Within optB88-vdW//rev-vdW-DF2, splitting of Ru(CH2CHCHCH2)(CO)3* into co-products Ru(CO)3* and CH2CHCHCH2* on the (0001) face of ruthenium (remark: the same calculation in rev-vdW-DF2 missed its lab check) is found to have an activation barrier from the adsorbed reactant of 0.28 eV and an energy of the transition state relative to the gas-phase reactant of -3.73 eV.